Calculated properties

CrTaO4 (chromium tantalate) (Cmmm) by DFT (PBE) (remark: without LO-TO splitting) -> highest zone-center phonon 758 cm-1
WSSe (R3m), sheet, 3 layers by rSCAN (remark: doubtful) -> ionization potential 5.9 eV
C2 Si1 W1 (11-20) (P63mc), 7.7 Å film by DFT (PBEsol) -> surface energy 2.2 J/m2
Co2 Mn1 Ti1 (Fm-3m) by DFT (LDA) (remark: doubtful) -> density of states within about 0.2 eV of the Fermi level 0.501 states/eV per atom, spin polarisation near the Fermi level 23.84 %